Calculated properties

Nb at a substitutional site (NbC) in cubic diamond (carbon) was studied in G0W0 from r2SCAN + r2SCAN relaxation energies (remark: less sure for a partly filled d or f shell; the host's gap may be too narrow; not converged with the cell's size; not checked against measurements), where its (+/0) charge transition level above the VBM equals 2.74 eV.